Computed values

elementary step AlH(CH3)2* + Ti(CH3)Cl3* → AlH(CH3)2Cl* + Ti(CH3)Cl2* on the Al-terminated (110) surface of γ-TiAl by rev-vdW-DF2 (remark: this method missed its lab check) -> activation barrier from the separately adsorbed reactants 0.97 eV